{"compound": "α-MoO3(010)-supported Ru_4 cluster (bare support)", "system": "most stable cluster geometry obtained, surface reaction not included", "method": "PBEsol", "remark": "the same calculation in r2SCAN+rVV10 missed its lab check; an atom lies within the surface", "E_detach (one atom to an isolated adatom) [eV]": 1.35}
{"compound": "5-atom W cluster on the Cu(111) surface", "system": "most stable cluster geometry obtained, surface reaction not included", "method": "RPBE", "remark": "the same calculation in r2SCAN+rVV10 missed its lab check; rests on an intact structure that is metastable against reacting with the surface", "E_detach (one atom to an isolated adatom) [eV]": 3.20}
{"compound": "Nb_6/ML-MoS2 (ML = monolayer)", "system": "most stable cluster geometry obtained, surface reaction not included", "method": "rev-vdW-DF2", "remark": "the same calculation in r2SCAN+rVV10 missed its lab check; rests on an intact structure that is metastable against reacting with the surface", "E_detach (one atom to an isolated adatom) [eV]": 3.21, "ΔE of fission into supported clusters of size 4 and 2 [eV]": 3.51, "ΔE of fission into supported clusters of size 3 and 3 [eV]": 3.32}
{"compound": "Ag_3 cluster on the clean Ti-terminated TiN(111) surface", "system": "most stable cluster geometry obtained, surface reaction not included", "method": "PBEsol", "remark": "the same calculation in r2SCAN+rVV10 missed its lab check; the program warned about an electronic state; the slab's magnetism may be an artefact", "E_detach (one atom to an isolated adatom) [eV]": 0.21}
{"compound": "5-atom Mo cluster on the Rh(111) surface", "system": "most stable cluster geometry obtained, surface reaction not included", "method": "RPBE", "remark": "the same calculation in r2SCAN+rVV10 missed its lab check; rests on an intact structure that is metastable against reacting with the surface", "E_detach (one atom to an isolated adatom) [eV]": 0.51}
{"compound": "Cu_4 on unpassivated Si(100) p(2×2) (buckled-dimer reconstruction)", "system": "most stable cluster geometry obtained, surface reaction not included", "method": "rev-vdW-DF2", "remark": "the same calculation in r2SCAN+rVV10 missed its lab check; may include a change of the surface itself; an atom lies within the surface", "E_detach (one atom to an isolated adatom) [eV]": 0.34}
{"compound": "6-atom Ta cluster on the Ru(0001) surface", "system": "most stable cluster geometry obtained, surface reaction not included", "method": "r²SCAN+rVV10", "remark": "this method missed its lab check; a larger cell may hold a lower, longer shape; the program warned about an electronic state", "E_detach (one atom to an isolated adatom) [eV]": -0.15}
{"compound": "5-atom Sn cluster on the hydroxylated α-Al2O3(0001) surface (bridging OH density 15.3 nm⁻²)", "system": "most stable cluster geometry obtained, surface reaction not included", "method": "r²SCAN+rVV10", "remark": "this method missed its lab check; may include a change of the surface itself", "E_detach (one atom to an isolated adatom) [eV]": 1.55}